Computed values

Crystal	Space group	Functional	Remark	Result
MgZn2-type Os2Sc	-	r²SCAN + Boltzmann transport	this method missed its lab check; the mean free path is too short for Boltzmann transport to be reliable	a-axis phonon-limited resistivity at 673 K 233 μΩ·cm; electron-phonon resistivity at 673 K along [001] 87.0 μΩ·cm; directionally averaged electron-phonon resistivity at 673 K 149 μΩ·cm
Al2CuMg	No. 63	r²SCAN + Boltzmann transport	this method missed its lab check	a-axis phonon-limited resistivity at 673 K 13.9 μΩ·cm; ρph along the b axis at 673 K 22.0 μΩ·cm; electron-phonon resistivity at 673 K along [001] 12.8 μΩ·cm; directionally averaged electron-phonon resistivity at 673 K 15.3 μΩ·cm